First-principles data

LDA+U gives SmRh2 in Fd-3m (remark: doubtful: the cells may be in different spin or electronic states, so their differences needn't come from the stated change) a density of states within about 0.4 eV of the Fermi level of 1.901 states/eV per atom, a spin polarisation near the Fermi level of 64.12 % and a largest spin moment on one atom of 5.569 μB.
HSEsol gives Bi$_{Ge}$ in La$_3$Al$_4$Ge$_2$ in C2/m, No. 12 (1/6 substitution) a density of states within about 0.4 eV of the Fermi level of 0.254 states/eV per atom.
HSE gives Hf$_{Y}$ in Y$_2$PdGa in Fm-3m, No. 225 (1/16 substitution) a density of states within about 0.4 eV of the Fermi level of 0.451 states/eV per atom.
r²SCAN gives a neutral In interstitial in InCr4NiSe8 in F-43m (28-atom cell) (remark: doubtful) a density of states within about 0.4 eV of the Fermi level of 0.247 states/eV per atom, a spin polarisation near the Fermi level of 71.55 %, a net spin moment of the cell of 24.92 μB and a largest spin moment on one atom of 3.337 μB.
r2SCAN+rVV10 gives Hf2TaS4Se2 in P3m1 a density of states within about 0.4 eV of the Fermi level of 0.258 states/eV per atom.
GGA-PBEsol gives Ru$_{Co}^{0}$ in ZrRuCo$_2$B in P4/mmm, No. 123 (30-atom host supercell) a density of states within about 0.4 eV of the Fermi level of 0.543 states/eV per atom, a spin polarisation near the Fermi level of -13.72 %, a net spin moment of the cell of 4.419 μB and a largest spin moment on one atom of 0.492 μB.
r²SCAN predicts that In$_{Zn}$ (8-fold site) in BaMg$_6$Zn$_4$ in P-6m2, No. 187 (1/12 substitution) has a density of states within about 0.4 eV of the Fermi level of 0.369 states/eV per atom.
HSEsol+SOC predicts that a neutral Ba vacancy in Ba2MgAl7 in P-4m2 (30-atom cell) has a density of states within about 0.4 eV of the Fermi level of 0.290 states/eV per atom.